- aluminium (Fm-3m, No. 225), in shear on (110) along [001], other stresses relaxed: r²SCAN (remark: not checked against measurements; approximate; only a few wavevectors were tested) soft-phonon-limited theoretical strength (true stress) 8.59 GPa, γ_eng at first instability 20.3 %
- free-standing wz-GaN(0001) (bulk space group P6_3mc, thickness of 6 cation layers), 2×2 cell, with 3 × (F⁻ added on the positive face and H⁺ added on the negative face) per 35 Å² cell: r²SCAN+rVV10 (remark: not checked against measurements; sensitive to the arrangement of H; the k-mesh can miss a band edge) electron affinity of the P+ face measured from the bulk EC 5.35 eV, electron affinity (EA) based on the bulk conduction band edge, on the face with negative polarisation charge 1.99 eV
- rutile cell of 8 TiO2 formula units with 1 Ti replaced with Mg and 1 O atom removed, lowest arrangement found, (101) film clamped to the lattice of MoO2, space group P1, the ideal rutile cell's axes: PBEsol on r²SCAN+rVV10 geometries (remark: not checked against measurements; for one orientation of the dopants) site-averaged aa component of the Mg Born effective charge tensor 2.31 e, average Born effective charge of Mg along the b axis 2.33 e, mean cc component of the Born effective charge tensor of Mg 2.40 e, site-averaged aa component of the Ti Born effective charge tensor 5.03 e, average Born effective charge of Ti along the b axis 5.17 e, mean cc component of the Born effective charge tensor of Ti 6.30 e
- H⁻ production by DEA to gas-phase CO(OH)2 with HOCO2 as the neutral fragment, parent molecule: carbonic acid: CCSD(T)//ωB97X-D3(BJ) (remark: not checked against measurements) minimum energy thermochemically required for the reaction at 0 K 4.00 eV
- amorphous SiO2 with 4.1 F per nm², O atom (in Cl3MoO; bonded to Mo) of reacted MoOCl4 (split into Cl3MoO (on O) and Cl (on Si)), coverage 0.69 per nm²: r²SCAN ΔSCF on r²SCAN+rVV10 geometries (remark: not checked against measurements; one small patch, and a learned potential made the glass; the surface is metastable, as it has a lower form; other products may be lower) ΔBE(O 1s) vs. O bonded to Mo in MoOCl4(g) -0.70 eV, O 1s initial-state shift vs. Mo-bound O in MoOCl4(g) -0.03 eV, final-state component ΔE_final of the O 1s shift from O bonded to Mo in MoOCl4 gas -0.67 eV
- a regular Si atom (as a self-trapping site) near the interface of HfO2/SiO2 on Si0.75Ge0.25(001) strained to Si, 0.9 Å into the amorphous SiO2 from interface 3, the second interface of SiO2 with HfO2, at a site bonded to 4 O: TASK (remark: one site in one model; shallow levels aren't counted) stable charge state for EF from EV to EC in Si0.75Ge0.25 0.00 e
- Cl-terminated (-111) surface of monoclinic HfO2 with 9.2 Cl atoms per nm², ligand transfer Cl* + Zn(C2H5)2 → C2H5* + ZnCl(C2H5), which hands C2H5 to a top Hf atom (originally bonded to 4 O and 3 Cl), 1.31 nm² cell: rev-vdW-DF2//r²SCAN+rVV10 (remark: r2SCAN+rVV10 missed its lab check on barriers; a lower path may exist; includes the strain of a crowded layer; the products lie above the transition state; the saddle covers only part of the step) activation energy from the adsorbed state 1.13 eV, transition-state energy relative to the separated reactants 0.67 eV
- elementary step Al(C2H5)2Cl* → Al(C2H5)2* + Cl* at the Al/Ni-terminated (110) surface of NiAl: r²SCAN+rVV10//rev-vdW-DF2 (remark: the same calculation in rev-vdW-DF2 missed its lab check; no saddle was found on the path) peak energy of the proposed reaction pathway with respect to the adsorbed reactant 0.08 eV, apparent barrier along the proposed path, referenced to the gas-phase reactant -1.39 eV
- hydrogen interstitial (H_i) in a-In-Ga-Zn-O with In:Ga:Zn = 5:1:6, mean over sites: HSE06 (relaxed in HSE06) + transition-state theory with r²SCAN prefactors (remark: a learned potential made the glass; not checked against measurements; in r2SCAN it would probably ionise first at some sites) order of magnitude (log10) of the per-second rate of the lowest-barrier H hop among the metals at 100 °C, charge state -1 2.6, order of magnitude (log10) of the per-second rate of the lowest-barrier H hop among the metals at 250 °C, charge state -1 5.6, order of magnitude (log10) of the per-second rate of the lowest-barrier H hop among the metals at 400 °C, charge state -1 7.3
- MoOBr3 adsorbed on Si-terminated Mo3Si(110): r²SCAN+rVV10//rev-vdW-DF2 (remark: the same calculation in rev-vdW-DF2 missed its lab check on binding energies; some starts fell apart, so it may be short-lived) Gibbs adsorption energy within the harmonic approximation at 200 °C and 10 Pa -2.05 eV, Gibbs adsorption energy within the harmonic approximation at 300 °C and 10 Pa -1.74 eV, Gibbs adsorption energy within the harmonic approximation at 400 °C and 10 Pa -1.42 eV
- aluminium nitride, point defect Hf(Al), charge +1, no free-carrier scattering, 1e20 defects/cm³: r²SCAN + T-matrix and Boltzmann transport (remark: this method missed its lab check on dopants that give free carriers; the defect's scattering is probably a little low) 300 K lattice thermal conductivity k⊥c 112 W m⁻¹ K⁻¹, lattice thermal conductivity along the c axis at 300 K 117 W m⁻¹ K⁻¹
- O-vacancy defect near the interface of an amorphous SiO2 film on amorphous InGaZnO4, 1.2 Å into the amorphous InGaZnO4 from interface 2, at a site bonded to 3 In: r²SCAN (remark: one site in one model; shallow levels aren't counted; includes a wider rearrangement of the stack; a lower structure may be missing) lowest-formation-energy charge state with the Fermi level at the valence band edge of amorphous InGaZnO4 2 e, q(EF = E_CBM), a-InGaZnO4 0.00 e